First-principles data

1. K2HgTe2 in C2/m: r2SCAN+rVV10 heat of formation -0.84 eV atom⁻¹